triclinic C10H8BCl2N2 (P-1), at 4 GPa
functional: r²SCAN+D3(BJ)
remark: doubtful: the gap is so narrow that the bands may be crossed or inverted
calculated minimum vertical band gap: 0.262 eV

rhombohedral Hf4CrN5 (R-3m)
functional: DFT-PBEsol
average DOS within approximately ±0.2 eV of the Fermi level: 0.292 states/eV per atom
DOS spin polarization near E_F: -19.54 %
maximum spin magnetic moment on a single atom: 1.724 Bohr magnetons

BiInF6 (R-3)
functional: DFT (r2SCAN)
electron effective mass: 0.66 m₀

C7H8Se (P21)
functional: rVV10
mean atomic volume: 10.5 Å³/atom

tetragonal Ca4BiSe2Cl (I4/mmm)
functional: DFT (r2SCAN)
incompressibility: 42 GPa

trigonal Nb3TeI7 (P3m1), uniaxial strain ε = +0.8% along [11-20]
functional: rev-vdW-DF2
remark: doubtful
harmonic average of the effective mass of holes over crystal directions: 2.345 m₀

hexagonal BaHSI (P6_3mc)
functional: MS-B86bl
formation energy per atom: -1.35 eV per atom

orthorhombic Ti5Ni6Cu (Immm)
functional: DFT (r2SCAN)
formation energy per atom: -0.33 eV per atom

wurtzite CdSe (P63mc), +2.25% shear strain between [11-20] and [0001]
functional: GAM
harmonic average of the effective mass of holes over crystal directions: 0.185 m₀
strain energy per atom: 0.635 meV atom⁻¹
shear component of the stress tensor: 0.273 GPa
experiment: unstrained CdSe (P63mc): hole mass = 0.6 m_e

orthorhombic Ca4Ir2RhPtN4 (Fmmm)
functional: DFT-PBEsol
formation energy per atom: -0.72 eV per atom

trigonal AuAgCo6In4 (P3m1)
functional: DFT (r2SCAN)
mean atomic volume: 15.5 Å³/atom

trigonal TiPtSe2Te2 (P3m1)
functional: r²SCAN+D3(BJ)
mean atomic volume: 24.6 Å³/atom

NbPdSi (Pnma), +2% uniaxial strain along [100]
functional: hybrid DFT (HSE06)
calculated bandgap: 0.00 eV

cubic RbNaMnH6 (F-43m)
functional: WC
electron effective mass: 2.32 m₀

trigonal Cd2PbS3 (P-3m1)
functional: DFT-PBEsol
calculated bandgap: 0.42 eV

rhombohedral NaLiCa2I6 (R3)
functional: hybrid DFT (HSE06)
mean atomic volume: 37.9 Å³/atom

tetragonal MnCuCo4Sn2 (P4/mmm), (001) plane strained biaxially by -0.75%
functional: DFT-PBEsol
mean atomic volume: 12.7 Å³/atom

rhombohedral Co4NiVS8 (R3m), (0001) plane strained biaxially by +1%
functional: DFT (r2SCAN)
mean atomic volume: 15.2 Å³/atom

tetragonal TaW4V4 (I4/mmm)
functional: DFT (r2SCAN)
average DOS within approximately ±0.2 eV of the Fermi level: 0.953 states/eV per atom
G_H: 56.62 GPa
E_VRH: 157.8 GPa
elastic stiffness constant C11: 366.3 GPa
elastic stiffness constant C12: 187.3 GPa
elastic stiffness constant C13: 186.4 GPa

orthorhombic manganese tetraboride (Immm), (001) plane strained biaxially by +1.5%
functional: DFT-PBEsol
calculated bandgap: 0.00 eV

MoRu3Co2 (P-6m2)
functional: PBEsol+DMFT
long-time d-shell moment in the paramagnet (maximum over sites): 0.564 Bohr magnetons
maximum short-time (τ = 0) d-shell moment: 1.753 Bohr magnetons
effective mass enhancement: 1.614

tetragonal MoMnAs (P4/nmm)
functional: DFT (r2SCAN)
mass density: 8.027 g cm⁻³
average nearest-neighbour interatomic distance: 2.468 Å

trigonal Ag2Au (P-3m1)
functional: DFT-PBEsol
average DOS within approximately ±0.2 eV of the Fermi level: 0.267 states/eV per atom
⟨v_F⟩: 12.99 10⁵ m/s
G_H: 32.91 GPa
E_VRH: 91.42 GPa
elastic stiffness constant C11: 188.1 GPa
elastic stiffness constant C12: 116.2 GPa

SrNiCuSi (P63mc)
functional: DFT-PBEsol
average DOS within approximately ±0.2 eV of the Fermi level: 0.444 states/eV per atom